DFT results

Mg2CdZnO4 [I-42m] / AM05 / heat of formation: -1.9 eV/atom
Rb2MgI3Cl [Immm] / SevenNet-l3i5 (machine-learned potential) / heat of formation: -1.5 eV/atom
lanthanum iodide [Cmcm] / vdW-DF3-opt2 / heat of formation: -1.9 eV/atom; vs expt.: formation enthalpy -664 kJ/mol, or -1.72 eV/atom (298 K)
SnZr₂ [Cmmm] / r2SCAN+rVV10 / heat of formation: -0.5 eV/atom
ordered ZrAgAl₀.₂₅Ga₀.₇₅ [Imm2] / SevenNet-l3i5 (machine-learned potential) / heat of formation: -0.3 eV/atom
Ga₆N₅As [P31m] / PET-OMat-S (machine-learned potential) / heat of formation: -0.3 eV/atom
ordered ScTe₀.₅Se₀.₅ [R3m] / PBEsol / heat of formation: -1.5 eV/atom
TaMo4 [R-3m] / HSE06 / heat of formation: -0.1 eV/atom
AgScSSe [Cm] / WC (remark: doubtful: it includes the strain energy of another functional's geometry) / heat of formation: -1.2 eV/atom
Zn2SnO4 [Cmmm] / optB88-vdW / heat of formation: -1.7 eV/atom
Pb2Nb2O7 [C2/m] / LAK (remark: doubtful: it includes the strain energy of another functional's geometry) / heat of formation: -2.5 eV/atom
SnCdNa₂Se₄ [I4̄] / LDA (remark: doubtful: it includes the strain energy of another functional's geometry) / heat of formation: -0.7 eV/atom